Simulation summary

Crystal  Space group  Functional  Remark  Enthalpy of mixing ΔH_mix from the P63/mcm end members CoCl₃ and CoBr₃ [meV atom⁻¹]
BrCl₅Co₂  No. 38  PET-OMat-S (machine-learned potential)  doubtful: it includes the strain energy of another functional's geometry  -0.977